First-principles data

| crystal | case | method | remark | E<sub>B</sub>(Pt 4f7/2) (E<sub>F</sub> = 0, calibrated to one experimental line) [eV] | Pt 4f7/2 binding energy shift relative to the substrate peak [eV] | initial-state Pt 4f7/2 chemical shift referenced to the substrate signal [eV] | final-state contribution to the Pt 4f7/2 core-level shift relative to the substrate peak [eV] |
|---|---|---|---|---|---|---|---|
| bare (111)-oriented platinum surface | surface Pt atom (bonded to 9 Pt, and to Zn of the adsorbate; level with the adsorbate-free surface's top heavy atom; one of 3 alike) beside the adsorbed product of the step ZnEt2 → ZnEt* + Et*, 0.94 nm⁻² coverage | r²SCAN ΔSCF on r²SCAN+rVV10 geometries | its lab check passed, but had no case like this; the program warned about the relaxation's electronic state; the product may have lower forms | 70.89 | -0.17 | -0.39 | 0.22 |